When N at an interstitial site next to H at an interstitial site in baddeleyite-type hafnium oxide is calculated with HSE (remark: H_i–N_i(-2) can rearrange into a lower defect; the host may rearrange around H_i–N_i(-2); the host may rearrange around H_i–N_i(-4); H_i–N_i(-4) may not be converged; H_i–N_i can rearrange into a lower defect), the trap level E_t − E_v (-2/-4) is 5.14 eV and the trap depth E_c − E_t (-2/-4) is 0.55 eV.
When Cl substituting for O in potassium metatitanate (K₂TiO₃) in Cmcm (site 4c at 0 0.84 0.25) is calculated with r2SCAN with HSE06 band edges, the spectral width of the emission at room temperature (h⁺ capture, initial q = 0) is 0.68 eV.
When Cl substituting for S in Al2 Bi1 S4 in P4/nnc is calculated with HSE (remark: further charges may be stable), the trap level E_t − E_v (+1/-1) is 2.49 eV and the trap depth E_c − E_t (+1/-1) is 0.89 eV.
When N on S's site in Ba3TiS5 in I4/mcm (site 16l at 0.15 0.65 0.35, in the growth that favours it most) is calculated with r2SCAN+rVV10 with HSE06 band edges, the formation energy ΔE_f with the Fermi level at the center of the bandgap is 2.19 eV.